Calculated properties

crystal & space group & case & functional & remark & result & lab value \\
\hline
MgSnGe$_2$O$_4$ & - & two-dimensional crystal & r2SCAN meta-GGA & - & highest zone-centre vibration of the computed cell 643.5 cm⁻¹ & - \\
W$_2$MoTe$_2$SSe$_3$ & - & two-dimensional crystal & Stillinger-Weber (force field) & - & energy of mixing from W2MoS3Se3 and W2MoTe3Se3 as such sheets 5.568 meV/atom & - \\
gamma-iron(II) orthosilicate & Fd$\bar{3}$m, no. 227 & boron replacing silicon (B$_{\mathrm{Si}}$), 1 in 4 & DFT-LDA & doubtful & density of states within about 0.4 eV of the Fermi level 0.496 states/eV per atom; spin polarisation near the Fermi level -45.47 % & - \\
Na$_3$Cl$_2$Br & P$\bar{6}$m2, no. 187 & - & PBE+D3(BJ) & - & hole mass (harmonic mean over directions) 1.150 m_e & - \\
AlIn2GaAs2P2 & Cmm2 & - & DFT-LDA & - & energy of formation -0.32 eV/atom & - \\
ordered Sn$_{0.5}$Ge$_{0.5}$S$_2$ & I4$_1$/a, no. 88 & two-dimensional crystal, 3 layers & DFT-LDA & doubtful & hole mass (harmonic mean over directions) 0.811 m_e & - \\
Ta₂WCN₂ & Amm2 & (010) surface plane, t_film = 8.8 Å & GGA-PBEsol & - & work function 4.54 eV & - \\
HfTiO4 & C2/m & neutral O vacancy (site 2 of 4), 36-atom cell & GGA-PBEsol & - & mean outward shift of the defect site's first shell of neighbours -0.019 Å; largest shift of a host atom 0.171 Å & - \\
B20 cobalt monosilicide & P2$_1$3, no. 198 & - & GGA-PBEsol & - & lattice constant a 4.399 Å & a = 4.444 Å (B20) \\
Al2SiO5 & Pnnm & neutral O vacancy (site 1 of 4), 32-atom cell & r2SCAN meta-GGA & doubtful: the result may have an error that comes from the set-up or the analysis & mean outward shift of the defect site's first shell of neighbours -0.133 Å & - \\
CaFCl & P6$_3$/mmc, no. 194 & neutral calcium vacancy (V$_{\mathrm{Ca}}$), 24-atom cell, from the pure elements & SevenNet-l3i5 (machine-learned potential) & - & defect formation energy 9.44 eV & - \\
ordered WS$_{0.5}$Se$_{1.5}$ & P3m1, no. 156 & bromine replacing selenium (Br$_{\mathrm{Se}}$) (site 3 of 3), 16.7% Br & PBE+D3(BJ) & - & computed gap between filled and empty levels 0.000 eV & - \\
HfTiSi2 & Pmc21 & (010) surface, 5.1 Å film & GGA-PBEsol & - & surface energy 2.59 J/m2 & - \\
Ni$_2$GaAs & Pmn2$_1$, no. 31 & - & GGA-PBE & - & density of states within about 0.2 eV of the Fermi level 0.359 states/eV per atom & - \\
Sc$_2$TaNbO$_8$ & P2, no. 3 & - & mBJ & - & computed band gap 4.35 eV & - \\
ZrRuN2 & R-3m & (11-20) surface, 6.6 Å film & PET-OMat-S (machine-learned potential) & - & surface energy 2.37 J/m2 & - \\
CoFe & Cmmm & (010) surface, 8.0 Å film & GGA-PBEsol & - & work function 5.03 eV & - \\
CaH2O2 & P-3m1 & - & HSE06@PBE & - & computed smallest direct gap 6.122 eV & - \\
La$_2$SnS$_5$ & Pbam, no. 55 & gallium replacing tin (Ga$_{\mathrm{Sn}}$), 1 in 4 & PET-OMAD-S (machine-learned potential) & doubtful: it relaxed to a cell whose proportions differ from the given one's by over 8% & substitution energy 0.19 eV & - \\
PbSbAsO6 & P312 & - & GGA-PBE & - & mean electronic relative permittivity 4.524; long-wavelength refractive index (mean over directions) 2.127 & - \\
lithium nitrate & R$\bar{3}$c, no. 167 & manganese replacing lithium (Mn$_{\mathrm{Li}}$), 1 in 8 & GGA-PBEsol & - & net spin moment of the cell 4 μB; largest spin moment on one atom 4.242 μB & - \\
Ti$_3$CN$_2$ & C2/m, no. 12 & (100)-oriented surface, 4.5 Å film & r2SCAN meta-GGA & - & mean distance to the nearest neighbour 2.064 Å; distance between the film's outermost nuclei 3.099 Å; shortest distance between two atoms 2.016 Å & - \\
RuSe2 & Pa-3 & - & PBE0 & - & computed band gap 1.86 eV & optical gap 1.0 eV (pyrite, polycrystal) \\
Y$_3$Sc$_2$AlN$_6$ & P3m1, no. 156 & - & r2SCAN meta-GGA & - & lattice constant a 3.290 Å; lattice constant c 16.01 Å & - \\